Crystal	Symmetry	Case	Method	Remark	Result
the aqueous equilibrium [Co(C2H3O2)(H2O)5]²⁺ + C2H3O2⁻ ⇌ [Co(C2H3O2)2(H2O)4]⁺ + H2O	-	ligand, in any protonation state: acetate	LC-ωPBE-D3(BJ)/SMD//B3LYP-D4 with no outer waters	the same calculation in ωB97M-V/SMD missed its lab check; the method's mean absolute error on like measurements is 10.4 log units	log stability constant (log₁₀ K) at 25 °C 13.8
tetragonal SrTiO3	-	cobalt at the titanium position, μ_tot(q = 0) = 3 μB, μ_tot(q = -1) = 4 μB, q = 0 in a metastable atomic configuration	r2SCAN + one-dimensional multiphonon theory with HSE06 coupling	a lower electronic state was found; the spin is unsure; depends on the cell's size; may include a distortion of the host itself; other routes probably dominate; such values missed their lab check badly, and real capture can be far faster	direct multiphonon-emission cross section for valence-band hole capture at room temperature, q = -1 5.9e-16 cm²
gas-phase dissociation ScPhCl2 → ScCl2 + Ph	-	-	B2GP-PLYP-D3(BJ)//ωB97X-D3(BJ)	not checked against measurements	dissociation energy at 0 K 3.69 eV
amorphous oxide with a metal composition of In:Ga:Zn = 3:1:1	-	O atom (bonded to 3 In and 1 Zn; 3.63 Å from the defect) at an O vacancy holding one H (charge -1; as H on metal; the missing O was bonded to 2 In and 2 Zn; nearest metals Zn at 1.8 Å, Zn at 1.9 Å, In at 2.1 Å, In at 2.6 Å and Zn at 3.7 Å)	r2SCAN meta-GGA	not checked against measurements; a learned potential made the glass; it may ionize in a larger cell; metals trap two of the electrons, and in HSE06 such forms are almost never as stable as charge +1; without the cell's charged background, about 0.2 eV higher per unit of positive charge; with the core hole its sign may differ	initial-state O 1s core-level binding energy shift relative to the O average in the defect-free film 0.45 eV; O 1s binding energy shift in the initial-state approximation, relative to the same atom without the defect 0.07 eV
CuAu-type In0.5Ga0.5As	-	gold at the gallium position, In and Ga in alternate (001) planes (the real alloy is mostly random), charge 0, atom: Ga with 4 As at 2.43 to 2.49 Å, 4.3 Å from the defect	HSE06 ΔSCF on r2SCAN geometries	such values missed their lab check, which had only other elements; one k-point can split like atoms by about 0.3 eV	Ga 2p BE shift vs. pristine crystal -0.16 eV
hydroxyl-covered monoclinic HfO2(-111) with OH densities of 2.3 nm⁻² (terminal) and 2.3 nm⁻² (bridging)	-	N atom (in C2CoNO3; bonded to O and Co) of the adsorbed product of the step Co(CO)3(NO) → Co(CO)2(NO)* + CO, areal coverage of 0.76 per square nanometer	PBEsol ΔSCF on r2SCAN+rVV10 geometries	its lab check passed, but had no case like this; the product may have lower forms; less sure, as electrons probably drifted into a level that the hole pulls down	E_B(N 1s) (adsorbate-free surface E_vac = 0, calibrated to one experimental line) 406.70 eV
zircon-type HfSiO4	-	lanthanum at the hafnium position next to an oxygen-site vacancy, charge +2, spin 1/2, about C1 symmetry, nucleus: Si with 4 O at 1.60 to 1.65 Å, 1.65 Å from the atom with the most spin	PBEsol on HSE06 geometries	the defect's images may have set the spin's place; the isotropic part lacks core polarization	isotropic hyperfine constant a(²⁹Si) 19.7 MHz; ²⁹Si anisotropic hyperfine parameter b (with A∥ = a + 2b) -0.65 MHz
layered hexagonal polymorph of AlN (kept unbuckled) containing 2.08% titanium in its cation sublattice and 2.08% carbon in its anion sublattice	-	stress-free, Al47TiCN47 SQS supercell, one configuration	r2SCAN meta-GGA	the same calculation in HSE06 missed its lab check	calculated VBM–CBM gap (counting any defect levels) 2.7 eV
wurtzite AlN	P6_3mc	beryllium at the aluminum position next to silicon at the aluminum position, charge +1, spin 1/2, about Cs symmetry, nucleus: Si with 4 N at 1.77 to 1.78 Å, part of the defect, 4.97 Å from the atom with the most spin	r2SCAN on HSE06 geometries	the isotropic part lacks core polarization	isotropic hyperfine constant a(²⁹Si) -0.67 MHz; ²⁹Si anisotropic hyperfine parameter b (with A∥ = a + 2b) -0.37 MHz
gallium nitride (GaN)	F-43m	under uniaxial tension along [111], all other stress components relaxed	DFT (PBEsol)	not checked against measurements	engineering strain at the peak of the tensile stress–strain curve 13.8 %
Hf(CH3O)(MeCp)2 adsorbed on Si-terminated HfSi(210) (axes b < c < a)	-	-	r2SCAN+rVV10//rev-vdW-DF2	the same calculation in rev-vdW-DF2 missed its lab check	energy of formation from Hf(s), CH4(g), H2O(g) and H2(g) 9.93 eV
monoclinic ZrO2	P21/c	Al on Zr's site next to La on Zr's site, charge -1, spin 1/2, about C1 symmetry, nucleus: O with 3 Zr at 2.05 to 2.14 Å, 4.8 Å from the atom with the most spin	r2SCAN on HSE06 geometries	this charge is never the stable one; in a test radical the isotropic part was over 25% off the all-electron value	¹⁷O isotropic hyperfine coupling constant -5.49 MHz; uniaxial hyperfine constant b of the oxygen-17 nucleus (A∥ = a + 2b) -3.63 MHz
a single Pt adatom at a close-packed step of Nb(110)	-	-	transition-state theory on PBEsol	the same calculation in r2SCAN+rVV10 missed its lab check on barriers	edge-diffusion jump rate per path along the base of the step at 25 °C 660 s⁻¹; edge-diffusion jump rate per path along the base of the step at 100 °C 51000 s⁻¹; edge-diffusion jump rate per path along the base of the step at 250 °C 7.3e+06 s⁻¹; edge-diffusion jump rate per path along the base of the step at 400 °C 1.1e+08 s⁻¹
binding of H3PO4 to aqueous [Ta(HPO4)(OH)4(H2O)]⁻, giving [Ta(HPO4)(H2PO4)(OH)3]⁻ with release of 2 H2O	-	ligand, in any protonation state: phosphate	ωB97M-V/C-PCM//B3LYP-D4 with no outer waters	not checked against measurements, and ωB97M-V/SMD's mean absolute error on binding constants is 9.3 log units	base-10 logarithm of the equilibrium constant at 25 °C 10.2
aqueous cleavage of the Ga-O bond of Ga(OH)2(H2O)-OZn(OH)(H2O)2 (a cluster model of an oxide of In, Ga, Zn or Sn, such as IGZO or ITO) by OH⁻	-	reactants plus 3 explicit H2O, etchant conc. 1 M, hydrolysis route	LC-ωPBE-D3(BJ)/SMD//B3LYP-D4	this method missed its lab check; the change with temperature is unreliable; the metal has fewer neighbors than in many solids, so may react far more easily than its film; the metal may hold too few waters; ωB97M-V's barriers on metals are below measured ones; forms with a further bridge, which can be much lower, were left out	log10 of the Eyring rate constant per bond (s⁻¹) at 80 °C and 1 M etchant 8.6
amorphous In-Zn-O with In:Zn = 5:1	-	In atom (bonded to 5 O at 2.03 to 2.39 Å), no defects, quench #5	r2SCAN meta-GGA	such values missed their lab check, which had only other elements; a learned potential made the glass; the sign means little, as η is near 1	¹¹⁵In NQCC (C_Q) -318 MHz; asymmetry η_Q of the quadrupole coupling tensor 0.94
amorphous oxide with a metal composition of In:Ga:Zn = 3:2:1	-	O atom (bonded to 3 In and 1 Ga at 1.86 to 2.40 Å), no defects, quench #5	r2SCAN meta-GGA	such values missed their lab check; a learned potential made the glass	¹⁷O QCC (C_Q) 2.58 MHz; asymmetry η_Q of the quadrupole coupling tensor 0.44
a-Al2O3 with OH coverage of 7.2 nm⁻²	-	N atom (in C11H24N3Zr; bonded to 2 C and Zr; accepting an H bond from O; one of 2 alike) of reacted ZrCp(NMe2)3 (turned into C11H24N3Zr (with H from the slab, on O)), areal coverage of 0.45 per square nanometer	PBEsol ΔSCF on r2SCAN+rVV10 geometries	its lab check passed, but had no case like this; one small patch, and a learned potential made the glass; the surface is metastable, as it has a lower form; other products may be lower	E_B(N 1s) (adsorbate-free surface E_vac = 0, calibrated to one experimental line) 403.10 eV
N on Si's site with added H near the interface of HfO2 on Si(001)	-	2.1 Å into the Si from interface 1, the upper (001) face of Si against HfO2	HSE06 hybrid DFT	one site in one model; its depth differs with its charge; this method missed its lab check	isotropic hyperfine coupling constant A_iso of the 29Si nucleus with the most spin density, charge state +1 -160.0 MHz
zinc-blende AlAs	F-43m	Ni on Al's site, in its lowest form at each charge	DD-r2SCAN	not checked against measurements	(−2/−1) CTL above the VBM 2.18 eV; pressure coefficient of ε(-1/-2) − E_V 1 meV/GPa; pressure coefficient of the (-1/-2) transition level relative to the conduction band, as depth below the CBM -19 meV/GPa
AlAs (F-43m) with Zn on 3.12% of the Al sites (6.8×10²⁰ cm⁻³)	-	periodic array of neutral dopants, at the undoped r2SCAN lattice, no spin-orbit coupling	TASK on r2SCAN geometries	not checked against measurements	hole Fermi energy (E_v − E_F) with the acceptors replaced by host atoms and their holes compensated by jellium 0.144 eV
corundum-type Ga2O3	-	boron at the gallium position, defect charge +4, B in a relaxed off-site position, scattering by free carriers excluded, 1e20 defects per cm³	HSE06 (partly with r2SCAN force constants) + T-matrix and Boltzmann transport	the same calculation in r2SCAN missed its lab check on dopants that give free carriers; rough, as an atom is too loosely held to be harmonic	average mass-only phonon-defect scattering rate at 1.5 THz 0.16 ns⁻¹; average mass-only phonon-defect scattering rate at 2 THz 0.51 ns⁻¹; average mass-only phonon-defect scattering rate at 3 THz 2.7 ns⁻¹; average mass-only phonon-defect scattering rate at 4 THz 12 ns⁻¹; average mass-only phonon-defect scattering rate at 6 THz 49 ns⁻¹; average mass-only phonon-defect scattering rate at 8 THz 57 ns⁻¹
amorphous InGaZnO4 of low density (4.75 g/cm³)	-	O atom (bonded to 1 In and 2 Ga; 2.98 Å from the defect) at an O vacancy with one H 4.3 Å away (charge +1; as H on metal; the missing O was bonded to 2 In and 1 Ga; the metals nearest to the vacant site are Ga at 1.9 Å, In at 2.4 Å, In at 2.9 Å, Zn at 3.3 Å and Zn at 4.0 Å)	HSE06 on r2SCAN geometries	such values missed their lab check; a learned potential made the glass	¹⁷O QCC (C_Q) 4.93 MHz
interstitial O near the interfaces of the ZrO2/SiO2 stack on Si(001)	-	2.4 Å into the amorphous SiO2 from interface 3, the second interface of SiO2 with ZrO2, bonded to 2 Si at charge 0, bonded to 2 Si at charge -2, Fermi level at the VBM of Si, against O2 molecules	r2SCAN meta-GGA	one site in one model; the defect moves or rebonds away from this site; not checked against measurements	ΔE_f, charge state 0 0.86 eV